formula, symmetry, method, remark, result
AuWZr2, #123, r²SCAN, -, calculated density 12.11 g/cc; mean nearest-neighbour distance 2.901 Å; lattice constant a 3.403 Å; unit-cell parameter c 6.670 Å; ⟨d⟩ from the W site to its 8 NNs 2.873 Å
Ge2HCl5, #14, HSE06+D3, -, calculated density 2.282 g/cc; mean nearest-neighbour distance 1.978 Å; lattice constant a 7.545 Å; unit-cell edge length b 12.84 Å; unit-cell parameter c 10.17 Å; β (conventional cell) 107.2 °
PtTa, #221, r²SCAN, -, calculated density 18.53 g/cc; mean nearest-neighbour distance 2.797 Å; lattice constant a 3.230 Å; ⟨d⟩ from the Pt site to its 8 NNs 2.797 Å
GeSb3, #166, r²SCAN, -, calculated density 6.232 g/cc; mean nearest-neighbour distance 2.734 Å; lattice constant a 8.305 Å; unit-cell parameter c 11.72 Å; ⟨d⟩ from the Ge site to its 6 NNs 3.108 Å
V2CuLaO7Cl, #123, r²SCAN, -, calculated density 4.848 g/cc; mean nearest-neighbour distance 1.947 Å; lattice constant a 3.667 Å; unit-cell parameter c 11.51 Å; ⟨d⟩ from the V site to its 6 NNs 1.899 Å
C24F16N2, #14, r2SCAN+D3(BJ), -, calculated density 2.090 g/cc; mean nearest-neighbour distance 1.335 Å; lattice constant a 17.16 Å; unit-cell edge length b 6.994 Å; unit-cell parameter c 8.217 Å; β (conventional cell) 92.32 °
BiSnAg, #8, GGA-PBEsol, -, calculated density 9.073 g/cc; mean nearest-neighbour distance 2.951 Å; lattice constant a 8.348 Å; unit-cell edge length b 4.789 Å; unit-cell parameter c 4.874 Å; β (conventional cell) 125.1 °
InCuAg, #139, r²SCAN, -, calculated density 8.806 g/cc; mean nearest-neighbour distance 2.725 Å; lattice constant a 4.048 Å; unit-cell parameter c 13.18 Å; ⟨d⟩ from the In site to its 9 NNs 2.860 Å
Au5In, P-62m, r²SCAN, doubtful, calculated density 16.82 g/cc
Rb3VTe4, I-43m, HSE, -, calculated density 3.947 g/cc; mean nearest-neighbour distance 2.911 Å; lattice constant a 8.829 Å; ⟨d⟩ from the Rb site to its 4 NNs 3.605 Å
Nb2Ti3V4, P-3m1, r²SCAN, -, calculated density 6.306 g/cc; mean nearest-neighbour distance 2.379 Å; lattice constant a 4.659 Å; unit-cell parameter c 7.469 Å; ⟨d⟩ from the V site to its 8 NNs 2.718 Å
Pd4La2Si4ON, #123, GGA-PBEsol, -, calculated density 7.242 g/cc; mean nearest-neighbour distance 2.126 Å; lattice constant a 4.016 Å; unit-cell parameter c 12.02 Å; ⟨d⟩ from the Pd site to its 4 NNs 2.381 Å